Simulation summary

Crystal & Space group & Functional & Result \\
\hline
CuHgPaTe₃ & P2₁/m, #11 & r2SCAN+rVV10 & hole mass (along b) 0.77 m_e; hole mass (at 18° from the normal to the bc plane) 7.0 m_e; hole mass (at 18° from c) 8.0 m_e \\
Na₂Cu₃Ge₄O₁₂ & P1̄, #2 & r2SCAN & hole mass (at 8° from [10−1]) 2.0 m_e; hole mass (at 9° from [110]) 5.2 m_e \\
Ba₂LaPaS₆ & P2₁/c, #14 & r2SCAN+rVV10 & hole mass (at 17° from the normal to the bc plane) 2.8 m_e; hole mass (along b) 2.9 m_e; hole mass (at 17° from c) 5.5 m_e \\
NaH₃Se₂O₆ & P2₁/c, #14 & r2SCAN & hole mass (along a) 3.8 m_e; hole mass (along b) 4.3 m_e; hole mass (normal to the ab plane) 11 m_e \\
C₂H₂AgClN₂S₂ & P2₁2₁2₁, #19 & r2SCAN+rVV10 & hole mass (along b) 1.0 m_e; hole mass (along a) 3.4 m_e \\
Na₂GeO₂(OH)₂·5H₂O & P2₁, #4 & r2SCAN+rVV10 & hole mass (at 7° from a) 9.1 m_e; hole mass (along b) 22 m_e; hole mass (at 7° from the normal to the ab plane) 32 m_e \\
NiSnO₃ & R3̄, #148 & r2SCAN+U & hole mass (in the ab plane) 4.4 m_e \\
Ba12GaSi3S20 & Pm & r2SCAN+rVV10 & hole mass (at 17° from the normal to the ab plane) 3.8 m_e; hole mass (at 17° from a) 8.9 m_e; hole mass (along b) 11 m_e \\